First-principles data

r2SCAN gives MgRuO4 [P2/c] (at 600 K) a lattice thermal conductivity κ_L in the a direction of 3.2 W/mK, a lattice thermal conductivity κ_l in the b direction of 2.8 W/mK and a c-axis lattice thermal conductivity of 6.2 W/mK.